Calculated properties

With r²SCAN+DMFT at 600 K, paramagnetic, we obtain for CaRuO4 [P-1] (double counting: following, bands: r2scan, kelvin: 600) a maximum persistent local moment μ_loc (one Cartesian component, paramagnetic DMFT) of 1.30 μ_B and a largest single-axis instantaneous local moment from dynamical mean-field theory of 1.97 μ_B. With r²SCAN+DMFT at 600 K, paramagnetic, we obtain for MnGe2Se4 [Pnma] (double counting: following, bands: r2scan, kelvin: 600) a maximum persistent local moment μ_loc (one Cartesian component, paramagnetic DMFT) of 4.80 μ_B and a largest single-axis instantaneous local moment from dynamical mean-field theory of 4.82 μ_B. With r²SCAN+DMFT at 600 K, paramagnetic, we obtain for Cu2NiSiO5 [C2/m] a maximum persistent local moment μ_loc (one Cartesian component, paramagnetic DMFT) of 1.89 μ_B. Calculations on In3VO6 [R3] (double counting: following, bands: r2scan, kelvin: 600) with r²SCAN+DMFT at 600 K, paramagnetic yield a maximum persistent local moment μ_loc (one Cartesian component, paramagnetic DMFT) of 1.95 μ_B and a largest single-axis instantaneous local moment from dynamical mean-field theory of 2.13 μ_B. Calculations on Na2Ti4O9 [C2/m] (double counting: following, bands: pbesol, kelvin: 600) with PBEsol+DMFT at 600 K with no U on the anions, paramagnetic yield a maximum persistent local moment μ_loc (one Cartesian component, paramagnetic DMFT) of 0.04 μ_B and a largest single-axis instantaneous local moment from dynamical mean-field theory of 1.31 μ_B.